First-principles data

crystal	space group	case	method	H − H(R3) [meV/atom]
Y3AlO6	Cmc21	at 9 GPa	PET-MAD-S 1.6 (machine-learned potential)	-107.1